DFT results

hybrid DFT (HSE06) predicts that N on O's site in amorphous InGaZnO4 (at an O site originally bonded to Ga at 1.85 Å, Ga at 1.86 Å, Zn at 2.11 Å) (remark: a learned potential made the glass; not checked against measurements, and a related check on crystals missed; a single hole may be bound too weakly; one site in one model) has a charge-state transition level (-/0) under the CBM of 0.84 eV and a charge-state transition level (-/0) referenced to the VBM of 1.54 eV. HSE06 (relaxed in HSE06) predicts that interstitial O2 in a-InGaZnO with In:Ga:Zn = 1:3:6 (at a site beside a void where it rests at charge 0 as a triplet O2 molecule, with O bonded to no metal, and O bonded to no metal) (remark: a learned potential made the glass; not checked against measurements, and a related check on crystals missed; one site in one model; includes a lasting rearrangement of the glass) has a charge-state transition level (2-/0) under the CBM of 1.37 eV and a charge-state transition level (2-/-) under the CBM of 1.61 eV. hybrid DFT (HSE06) predicts that N_O in amorphous In-Ga-Zn-O (In:Ga:Zn = 10:1:1) (mean over 3 sites with 3 In around the replaced O) (remark: a learned potential made the glass; not checked against measurements, and a related check on crystals missed; the RPA puts such levels lower in energy) has a charge-state transition level (-/+) under the CBM of 0.33 eV. DFT (r2SCAN) predicts that oxygen vacancy in amorphous Ga2O3 (180-atom sample no. 4) (remark: a learned potential made the glass; not checked against measurements; the RPA puts such levels lower in energy; corrected for the glass's own relaxation) has a trap depth below E_C of the (+2/0) level, with the energetically preferred site taken for each charge of 0.09 eV. DFT (r2SCAN) gives interstitial hydrogen in amorphous indium zinc oxide (In:Zn = 5:1) (174-atom sample no. 6) (remark: a learned potential made the glass; not checked against measurements; the RPA puts such levels lower in energy; the trap may ionise in a larger cell) a trap depth below E_C of the (+1/-1) level, with the energetically preferred site taken for each charge of -1.31 eV. HSE06 (relaxed in HSE06) predicts that a-In-Ga-Zn-O (In:Ga:Zn = 2:1:2) containing an O_i defect (at a site where it rests at charge 0 as a peroxide ion, with O bonded to Ga at 2.05 Å, In at 2.24 Å, and O bonded to Ga at 1.91 Å, In at 2.21 Å) (remark: a learned potential made the glass; not checked against measurements, and a related check on crystals missed; the RPA puts such levels lower in energy; one site in one model) has a charge-state transition level (2-/0) under the CBM of 0.73 eV. HSE06 (relaxed in HSE06) predicts that a-In-Ga-Zn-O (In:Ga:Zn = 4:2:3) containing an O_i defect (at a site where it rests at charge 0 as a peroxide ion, with O bonded to Ga at 1.96 Å, In at 2.19 Å, and O bonded to In at 2.09 Å, Zn at 2.19 Å, In at 2.64 Å) (remark: a learned potential made the glass; not checked against measurements, and a related check on crystals missed; the RPA puts such levels lower in energy; one site in one model; includes a lasting rearrangement of the glass) has a charge-state transition level (2-/0) under the CBM of 1.07 eV. HISS predicts that the F_O defect in a-In-Ga-O (In/Ga = 1/5) (at an O site originally bonded to Ga at 1.83 Å, Ga at 1.95 Å, Ga at 1.95 Å) (remark: a learned potential made the glass; not checked against measurements; one site in one model) has a charge-state transition level (-/+) under the CBM of -0.49 eV. DD-PBE0 predicts that N on O's site in amorphous In-Ga oxide (In:Ga = 3:1) (at an O site originally bonded to Ga at 2.01 Å, In at 2.07 Å, In at 2.08 Å, In at 2.28 Å) (remark: a learned potential made the glass; not checked against measurements, and a related check on crystals missed; one site in one model) has a charge-state transition level (-/+) under the CBM of 0.93 eV and a charge-state transition level (-/+) referenced to the VBM of 2.02 eV. HSE06 (relaxed in HSE06) gives O-site vacancy in amorphous quaternary In–Ga–Zn–O, In:Ga:Zn = 2:1:1 (mean over sites) (remark: a learned potential made the glass; not checked against measurements; the RPA puts such levels lower in energy; some of its traps are shallow in r2SCAN, and may ionise in a larger cell) a charge-state transition level (0/2+) under the CBM of -0.23 eV, a thermodynamic transition level ε(+2/0) measured downwards from the CBM, after any downhill hop in each charge state of -0.39 eV and an ε(+2/0) referenced downward from E_CBM, both charge states constrained to one site of 0.03 eV. DD-PBE0 gives N_O in amorphous In-Ga-Zn-O (In:Ga:Zn = 2:2:1) (mean over sites) (remark: a learned potential made the glass; not checked against measurements, and a related check on crystals missed; a single hole may be bound too weakly) a charge-state transition level (0/+) under the CBM of 1.40 eV, a charge-state transition level (-/0) under the CBM of 1.16 eV, a charge-state transition level (0/+) referenced to the VBM of 2.08 eV and a charge-state transition level (-/0) referenced to the VBM of 2.32 eV. DFT (r2SCAN) predicts that N on O's site in amorphous Ga-Zn oxide (Ga:Zn = 5:1) (at an O site originally bonded to Ga at 1.81 Å, Ga at 1.84 Å, Zn at 2.08 Å) (remark: a learned potential made the glass; not checked against measurements, and a related check on crystals missed; the RPA puts such levels lower in energy; one site in one model) has a charge-state transition level (-/+) under the CBM of 1.41 eV. HISS gives F_O in amorphous In-Ga-Zn-O (In:Ga:Zn = 1:4:1) (at an O site originally bonded to Ga at 1.83 Å, Ga at 1.87 Å, Ga at 1.97 Å) (remark: a learned potential made the glass; not checked against measurements; one site in one model; the ion has left its site, so it's more like an interstitial near a neutral vacancy) a charge-state transition level (-/+) under the CBM of -0.14 eV. DFT (r2SCAN) predicts that N on O's site in amorphous In-Ga-Zn oxide (In:Ga:Zn = 1:1:4) (at an O site originally bonded to Zn at 1.91 Å, Zn at 1.95 Å, Zn at 1.96 Å, In at 2.18 Å) (remark: a learned potential made the glass; not checked against measurements, and a related check on crystals missed; a single hole may be bound too weakly; one site in one model) has a charge-state transition level (0/+) under the CBM of 0.97 eV and a charge-state transition level (0/+) referenced to the VBM of 0.25 eV. hybrid DFT (HSE06) predicts that oxygen vacancy in amorphous In–Zn–O (In:Zn = 2:1) (mean over 9 sites with 3 In around the O site) (remark: a learned potential made the glass; not checked against measurements; the RPA puts such levels lower in energy; leaves out sites that trap nothing; some of its traps are shallow in r2SCAN, and may ionise in a larger cell) has a thermodynamic transition level ε(+2/0) measured downwards from the CBM, after any downhill hop in each charge state of -0.40 eV. DD-PBE0 predicts that N on O's site in amorphous In-Ga oxide (In:Ga = 2:1) (at an O site originally bonded to Ga at 1.85 Å, In at 2.17 Å, In at 2.18 Å, Ga at 2.23 Å) (remark: a learned potential made the glass; not checked against measurements, and a related check on crystals missed; a single hole may be bound too weakly; one site in one model) has a charge-state transition level (0/+) under the CBM of 0.83 eV, a charge-state transition level (-/0) under the CBM of 1.09 eV, a charge-state transition level (0/+) referenced to the VBM of 2.28 eV and a charge-state transition level (-/0) referenced to the VBM of 2.01 eV. DFT (r2SCAN) gives self-trapped holes (a peroxide at charge +2) in amorphous In-Ga-Zn oxide (In:Ga:Zn = 3:1:2) (on atoms within a few Å of an O site at the top of the valence band, originally bonded to Zn at 1.95 Å, Zn at 2.00 Å, In at 2.08 Å, Zn at 2.39 Å) (remark: a learned potential made the glass; not checked against measurements, and a related check on crystals missed; one site in one model) a charge-state transition level (0/2+) under the CBM of 0.80 eV and a charge-state transition level (0/2+) referenced to the VBM of 0.18 eV. DD-PBE0 gives a-In-Ga-Zn-O (In:Ga:Zn = 5:1:3) containing an O_i defect (at a site where it rests at charge 0 as a peroxide ion, with O bonded to Ga at 1.92 Å, In at 2.46 Å, In at 2.61 Å, and O bonded to Zn at 2.11 Å, In at 2.15 Å) (remark: a learned potential made the glass; not checked against measurements, and a related check on crystals missed; a single hole may be bound too weakly; one site in one model) a charge-state transition level (-/0) under the CBM of 0.93 eV, a charge-state transition level (2-/-) under the CBM of 1.24 eV, a charge-state transition level (-/0) referenced to the VBM of 1.87 eV and a charge-state transition level (2-/-) referenced to the VBM of 1.56 eV. hybrid DFT (HSE06) predicts that an O vacancy in amorphous In-Zn oxide (In:Zn = 1:3) (mean over 11 sites with 1 In + 3 Zn around the O site) (remark: a learned potential made the glass; not checked against measurements; the RPA puts such levels lower in energy; leaves out sites that trap nothing; some of its traps are shallow in r2SCAN, and may ionise in a larger cell) has a charge-state transition level (0/2+) under the CBM of -0.45 eV and a thermodynamic transition level ε(+2/0) measured downwards from the CBM, after any downhill hop in each charge state of -0.54 eV. dielectric-dependent range-separated hybrid r2SCAN predicts that an adatom of Na on free-standing monolayer h-BN (remark: the conduction band edge is a weakly bound state; such values missed their lab check) has a charge-state transition level (0/+) under the CBM of 3.68 eV. DFT (r2SCAN) gives a-In-Ga-Zn-O (In:Ga:Zn = 2:1:3) containing an O_i defect (at a site where it rests at charge 0 as a peroxide ion, with O bonded to Zn at 2.01 Å, Zn at 2.01 Å, Zn at 2.05 Å, and O bonded to Zn at 1.92 Å, In at 2.20 Å) (remark: a learned potential made the glass; not checked against measurements, and a related check on crystals missed; the RPA puts such levels lower in energy; one site in one model) a charge-state transition level (2-/0) under the CBM of 0.72 eV. HSE06 (relaxed in HSE06) gives interstitial oxygen in amorphous gallium zinc oxide (Ga:Zn = 1:2) (at a site where it rests at charge 0 as a peroxide ion, with O bonded to Zn at 1.97 Å, Ga at 2.21 Å, Zn at 2.24 Å, and O bonded to Zn at 1.93 Å, Zn at 2.00 Å) (remark: a learned potential made the glass; not checked against measurements, and a related check on crystals missed; the RPA puts such levels lower in energy; one site in one model; includes a lasting rearrangement of the glass) a charge-state transition level (2-/0) under the CBM of 1.16 eV. HSE06 (relaxed in HSE06) gives oxygen vacancy in amorphous In–Zn–O (In:Zn = 1:1) (162-atom sample no. 5) (remark: a learned potential made the glass; not checked against measurements; the RPA puts such levels lower in energy; corrected for the glass's own relaxation) a trap depth below E_C of the (+2/0) level, with the energetically preferred site taken for each charge of -0.40 eV. DD-PBE0 gives a-In-Ga-Zn-O (In:Ga:Zn = 1:2:1) containing an H_i defect (171-atom sample no. 3) (remark: a learned potential made the glass; not checked against measurements) an E_c − E(+1/-1) between the ground-state sites of the two charge states (q = -1: hydride only) of -0.29 eV and a trap depth below E_C of the (+1/-1) level, with the energetically preferred site taken for each charge of -0.18 eV.